{"formula": "orthorhombic Hf₂GeN₄", "sg": "Pmma, #51", "xc": "hybrid DFT (HSE06)", "density [g/cm³]": 9.48}